{"compound": "CdK2Cl2Br2", "space_group": "I4/mmm, No. 139", "method": "SOGGA", "remark": "doubtful", "directionally averaged hole effective mass (harmonic mean) [m₀]": 1.544}
{"compound": "SrAl", "space_group": "Cmcm", "method": "SG4", "cell volume per atom [Å^3/atom]": 32.7}
{"compound": "half-Heusler PtTiGe", "space_group": "F-43m, No. 216", "method": "GAM", "cell volume per atom [Å^3/atom]": 18.1}
{"compound": "AuCuO2", "space_group": "R-3m, No. 166", "method": "HSE06", "cell volume per atom [Å^3/atom]": 14.1}
{"compound": "ordered Ga0.75Al0.25P0.25As0.75", "space_group": "Pmm2, No. 25", "method": "SCAN", "remark": "doubtful: it includes the strain energy of another functional's geometry", "enthalpy of formation [eV per atom]": -0.46}
{"compound": "Li2MgSiTe4", "space_group": "I-42m, No. 121", "system": "+1% [100] uniaxial strain", "method": "GGA-PBEsol", "remark": "without LO-TO splitting", "highest phonon wavenumber at q = 0 (without LO–TO splitting) [cm-1]": 379}
{"compound": "In3LiSc3Si2", "space_group": "P-62m, No. 189", "method": "r²SCAN", "cell volume per atom [Å^3/atom]": 19.4}
{"compound": "Hf2PtSe6", "space_group": "P-3m1", "system": "on the lattice of Hf2PtS6", "method": "SCAN", "average DOS within approximately ±0.2 eV of the Fermi level [states/eV per atom]": 0.089}
{"compound": "Sn2AgTe3", "space_group": "Immm, No. 71", "system": "+1% [010] uniaxial strain", "method": "PET-MAD-S 1.6 (machine-learned potential)", "cell volume per atom [Å^3/atom]": 29.8}
{"compound": "Ca6Si2O", "space_group": "Fm-3m", "method": "vdW-DF-cx", "remark": "doubtful: the gap is so narrow that the bands may be inverted", "directionally averaged hole effective mass (harmonic mean) [m₀]": 0.397}
{"compound": "Cr8Ta3Hf", "space_group": "P-4m2, No. 115", "method": "r²SCAN-L", "cell volume per atom [Å^3/atom]": 13.8}
{"compound": "Sn2S2SeTe", "space_group": "P3m1", "system": "-1% uniaxial strain along [1-100]", "method": "MS0", "average DOS within approximately ±0.2 eV of the Fermi level [states/eV per atom]": 0.193}
{"compound": "PtMo5", "space_group": "Cmmm, No. 65", "system": "with the lattice vectors of V5Pt", "method": "BEEF-vdW", "average DOS within approximately ±0.2 eV of the Fermi level [states/eV per atom]": 0.973}
{"compound": "ordered Si0.5Ge0.125Sn0.375", "space_group": "Pmm2, No. 25", "system": "under 1 GPa pressure", "method": "LDA", "cell volume per atom [Å^3/atom]": 24.7}
{"compound": "CrHfSi2C4", "space_group": "P3m1, No. 156", "method": "r²SCAN", "D_calc [g/cm³]": 5.827, "mean nearest-neighbour distance [Å]": 1.935, "unit cell dimension a [Å]": 3.214, "cell length c [Å]": 10.66, "⟨dNN⟩ (Cr site, 4-fold coordination) [Å]": 1.950}
{"compound": "ScO2", "space_group": "C2/m", "system": "-1.5% uniaxial strain along [100]", "method": "r²SCAN", "cell volume per atom [Å^3/atom]": 10.5}